First-principles data

crystal; case; theory; remark; O 1s binding energy shift in the initial-state approximation, relative to the O mean in the pristine film [eV]; initial-state chemical shift of the O 1s XPS binding energy from the same atom's defect-free value [eV]
amorphous InGaZnO4 (cooled at 270 K/ps); "O atom (bonded to 2 Ga and 2 Zn; 3.60 Å from the defect) at interstitial H (charge -1; as a hydroxyl; nearest metals Zn at 2.5 Å, In at 2.5 Å, In at 2.7 Å, Zn at 2.7 Å and Zn at 2.8 Å)"; r2SCAN; "not checked against measurements; a learned potential made the glass; the structure isn't a minimum in HSE06; it may ionize in a larger cell; metals trap two of the electrons, and in HSE06 such forms are almost never as stable as charge +1; includes a lasting rearrangement of the glass; without the cell's charged background, about 0.2 eV higher per unit of positive charge; with the core hole its sign may differ"; 0.55; 0.16